crystal; system; method; remark; ⁶⁹Ga isotropic hyperfine coupling constant [MHz]; ⁶⁹Ga principal hyperfine coupling (smallest in magnitude) [MHz]; principal ⁶⁹Ga HFCC (middle in magnitude) [MHz]; largest-magnitude ⁶⁹Ga A-tensor principal component [MHz]
low-density amorphous InGaZnO4 (5.53 g/cm³); "Ga atom (neighbours O at 1.83, 1.84 and 1.86 Å; H at 1.65 Å; nearest metal In at 3.06 Å; 1.65 Å from the defect) at an O vacancy holding two H (charge +1; as two H on metals; the missing O was bonded to 2 In, 1 Ga and 1 Zn; nearest metals Ga at 1.7 Å, Zn at 2.0 Å, In at 2.6 Å, In at 2.9 Å and Ga at 3.1 Å)"; r2SCAN meta-GGA; "a learned potential made the glass; the structure isn't a minimum in HSE06; this method's Ga and In couplings were 30 to 70% too small in two measured radicals; the isotropic part lacks core polarization; this form is never the stable one in HSE06"; 48.3; 44.7; 45.8; 54.4
Ga2O3 in the amorphous phase; "Ga atom (neighbours O at 1.86, 1.92, 1.95, 1.96 and 2.07 Å; nearest metal Ga at 2.87 Å; 4.39 Å from the defect) at interstitial H (charge 0; as a hydroxyl; nearest metals Ga at 2.1 Å, Ga at 2.4 Å, Ga at 2.6 Å, Ga at 2.9 Å and Ga at 3.4 Å)"; r2SCAN meta-GGA; "not checked against measurements; a learned potential made the glass; this method's Ga and In couplings were 30 to 70% too small in two measured radicals; the isotropic part lacks core polarization; this form is never the stable one in HSE06"; 30.9; 29.2; 30.3; 33.3
amorphous ternary oxide containing gallium and zinc in a mole ratio of 2 to 1; "Ga atom (neighbours O at 1.86, 1.89 and 1.93 Å; nearest metal Zn at 2.80 Å; 1.69 Å from the defect) with the most spin in its sphere at an O vacancy (charge +1; the missing O was bonded to 3 Ga; nearest metals Ga at 1.7 Å, Ga at 2.4 Å, Zn at 3.3 Å, Zn at 3.4 Å and Ga at 3.5 Å)"; r2SCAN meta-GGA; "not checked against measurements; a learned potential made the glass; this method's Ga and In couplings were 30 to 70% too small in two measured radicals; the isotropic part lacks core polarization; this form is never the stable one in HSE06"; 3208; 3132; 3135; 3356
amorphous ternary oxide containing indium and gallium in a mole ratio of 1 to 5; "Ga atom (neighbours O at 1.84, 1.84, 1.86 and 1.89 Å; nearest metal Ga at 2.92 Å; 4.32 Å from the defect) at an O vacancy (charge +1; the missing O was bonded to 1 In and 2 Ga; nearest metals Ga at 1.8 Å, In at 2.0 Å, Ga at 2.5 Å, Ga at 3.4 Å and Ga at 3.5 Å)"; r2SCAN meta-GGA; "not checked against measurements; a learned potential made the glass; this method's Ga and In couplings were 30 to 70% too small in two measured radicals; the isotropic part lacks core polarization"; 112; 109; 109; 119
amorphous ternary oxide containing gallium and zinc in a mole ratio of 1 to 2; "Ga atom (neighbours O at 1.81, 1.86, 1.88 and 1.91 Å; nearest metal Zn at 2.84 Å; 4.48 Å from the defect) at an O vacancy (charge +1; the missing O was bonded to 2 Ga and 1 Zn; nearest metals Ga at 1.7 Å, Zn at 1.9 Å, Zn at 2.5 Å, Ga at 3.2 Å and Zn at 3.6 Å)"; LAK on r²SCAN geometries; "not checked against measurements; a learned potential made the glass; the isotropic part lacks core polarization; this form is never the stable one in HSE06"; 36.7; 34.9; 35.3; 40.0
amorphous In-Ga oxide (In:Ga = 1:2); "Ga atom (neighbours O at 1.83, 1.89 and 1.95 Å; nearest metal Ga at 2.91 Å; 1.92 Å from the defect) with the most spin in its sphere at an O vacancy holding one H (charge 0; as H on metal; the missing O was bonded to 2 Ga; nearest metals Ga at 1.6 Å, Ga at 1.9 Å, Ga at 2.6 Å, In at 3.2 Å and Ga at 3.5 Å)"; LAK on r²SCAN geometries; "not checked against measurements; a learned potential made the glass; it may ionize in a larger cell; the isotropic part lacks core polarization; this form is never the stable one in HSE06"; 3934; 3844; 3845; 4112
amorphous Ga-Zn oxide (Ga:Zn = 1:1); "Ga atom (neighbours O at 1.87, 1.89 and 1.89 Å; nearest metal Zn at 3.07 Å; 1.91 Å from the defect) with the most spin in its sphere at an O vacancy holding one H (charge 0; as H on metal; the missing O was bonded to 2 Ga and 1 Zn; nearest metals Ga at 1.9 Å, Ga at 1.9 Å, Zn at 2.0 Å, Ga at 3.6 Å and Ga at 3.6 Å)"; HSE06 on r²SCAN geometries; "not checked against measurements; a learned potential made the glass; it may ionize in a larger cell; this method's Ga and In couplings were 30 to 70% too small in two measured radicals; the isotropic part lacks core polarization; this form is never the stable one in HSE06"; 3635; 3564; 3565; 3778
amorphous ternary oxide containing gallium and zinc in a mole ratio of 1 to 5; "Ga atom (neighbours O at 1.85, 1.85 and 1.89 Å; nearest metal Zn at 2.61 Å; 2.51 Å from the defect) with the most spin in its sphere at an O vacancy holding one H (charge 0; as H on metal; the missing O was bonded to 2 Ga and 1 Zn; nearest metals Ga at 1.9 Å, Ga at 2.0 Å, Ga at 2.5 Å, Zn at 2.5 Å and Zn at 3.1 Å)"; LAK on r²SCAN geometries; "not checked against measurements; a learned potential made the glass; the isotropic part lacks core polarization; this form is never the stable one in HSE06"; 1895; 1818; 1821; 2046
amorphous ternary oxide containing indium and gallium in a mole ratio of 3 to 1; "Ga atom (neighbours O at 1.82, 1.84 and 1.84 Å; nearest metal Ga at 2.90 Å; 1.74 Å from the defect) with the most spin in its sphere at an O vacancy (charge +1; the missing O was bonded to 1 In and 2 Ga; nearest metals Ga at 1.7 Å, In at 2.1 Å, Ga at 2.1 Å, Ga at 3.2 Å and In at 3.2 Å)"; LAK on r²SCAN geometries; "not checked against measurements; a learned potential made the glass; the isotropic part lacks core polarization; this form is never the stable one in HSE06"; 1514; 1441; 1443; 1659
amorphous Ga-Zn oxide (Ga:Zn = 5:1); "Ga atom (neighbours O at 1.87, 1.91, 1.96 and 2.02 Å; H at 1.75 Å; nearest metal Ga at 2.95 Å; 1.75 Å from the defect) at an O vacancy holding one H (charge 0; as H on metal; the missing O was bonded to 3 Ga; nearest metals Ga at 1.3 Å, Ga at 1.7 Å, Ga at 2.8 Å, Ga at 3.3 Å and Ga at 3.5 Å)"; r2SCAN meta-GGA; "not checked against measurements; a learned potential made the glass; this method's Ga and In couplings were 30 to 70% too small in two measured radicals; the isotropic part lacks core polarization; this form is never the stable one in HSE06"; 797; 767; 770; 854
non-crystalline In–Ga–Zn oxide with [In]:[Ga]:[Zn] = 1:3:2; "Ga atom (neighbours O at 1.83, 1.84, 1.85 and 1.89 Å; nearest metal Ga at 3.12 Å; 6.7 Å from the defect) at an O vacancy holding one H (charge 0; as H on metal; the missing O was bonded to 1 In, 1 Ga and 2 Zn; nearest metals Ga at 1.6 Å, Zn at 1.9 Å, In at 2.6 Å, Zn at 2.6 Å and Zn at 3.6 Å)"; LAK on r²SCAN geometries; "not checked against measurements; a learned potential made the glass; it may ionize in a larger cell; the isotropic part lacks core polarization; this form is never the stable one in HSE06"; 51.7; 50.2; 50.4; 54.4
non-crystalline In–Ga–Zn oxide with [In]:[Ga]:[Zn] = 1:1:2; "Ga atom (neighbours O at 1.84, 1.85 and 1.93 Å; nearest metal Ga at 2.99 Å; 1.6 Å from the defect) with the most spin in its sphere at an O vacancy (charge +1; the missing O was bonded to 1 In, 1 Ga and 1 Zn; nearest metals Ga at 1.6 Å, In at 2.0 Å, Zn at 2.4 Å, Zn at 3.2 Å and Zn at 3.3 Å)"; HSE06 on r²SCAN geometries; "not checked against measurements; a learned potential made the glass; this method's Ga and In couplings were 30 to 70% too small in two measured radicals; the isotropic part lacks core polarization; this form is never the stable one in HSE06"; 1896; 1827; 1830; 2032
non-crystalline In–Ga–Zn oxide with [In]:[Ga]:[Zn] = 1:3:6; "Ga atom (neighbours O at 1.84, 1.85 and 1.93 Å; nearest metal Zn at 2.99 Å; 1.85 Å from the defect) with the most spin in its sphere at an O vacancy (charge +1; the missing O was bonded to 2 Ga and 2 Zn; nearest metals Ga at 1.8 Å, Zn at 1.9 Å, Ga at 2.4 Å, Zn at 2.4 Å and Ga at 3.5 Å)"; LAK on r²SCAN geometries; "not checked against measurements; a learned potential made the glass; the isotropic part lacks core polarization; this form is never the stable one in HSE06"; 2655; 2576; 2577; 2811
amorphous In-Ga-Zn oxide (In:Ga:Zn = 2:1:1); "Ga atom (neighbours O at 1.82, 1.83, 1.88 and 2.10 Å; H at 1.74 Å; nearest metal Ga at 2.98 Å; 1.74 Å from the defect) at an O vacancy holding two H (charge +1; as two H on metals; the missing O was bonded to 1 In, 1 Ga and 2 Zn; nearest metals In at 1.8 Å, Zn at 2.2 Å, Zn at 2.2 Å, Ga at 2.3 Å and Zn at 3.5 Å)"; HSE06 on r²SCAN geometries; "a learned potential made the glass; the structure isn't a minimum in HSE06; this method's Ga and In couplings were 30 to 70% too small in two measured radicals; the isotropic part lacks core polarization; this form is never the stable one in HSE06"; -70.4; -41.5; -83.7; -86.0
non-crystalline In–Ga–Zn oxide with [In]:[Ga]:[Zn] = 1:2:1; "Ga atom (neighbours O at 1.84, 1.91, 1.91 and 1.92 Å; nearest metal In at 3.06 Å; 4.52 Å from the defect) at an O vacancy (charge +1; the missing O was bonded to 1 In, 1 Ga and 1 Zn; nearest metals In at 1.9 Å, Zn at 2.0 Å, Ga at 2.7 Å, Zn at 3.4 Å and Ga at 3.5 Å)"; HSE06 on r²SCAN geometries; "not checked against measurements; a learned potential made the glass; it may ionize in a larger cell; this method's Ga and In couplings were 30 to 70% too small in two measured radicals; the isotropic part lacks core polarization; this form is never the stable one in HSE06"; 65.3; 64.2; 64.4; 67.4
non-crystalline In–Ga–Zn oxide with [In]:[Ga]:[Zn] = 2:1:2; "Ga atom (neighbours O at 1.85, 1.85 and 1.87 Å; nearest metal Zn at 2.89 Å; 1.87 Å from the defect) with the most spin in its sphere at an O vacancy (charge +1; the missing O was bonded to 1 In, 1 Ga and 1 Zn; nearest metals Ga at 1.9 Å, Zn at 2.1 Å, Zn at 2.6 Å, In at 3.0 Å and Ga at 3.7 Å)"; LAK on r²SCAN geometries; "not checked against measurements; a learned potential made the glass; the isotropic part lacks core polarization; this form is never the stable one in HSE06"; 1631; 1557; 1560; 1777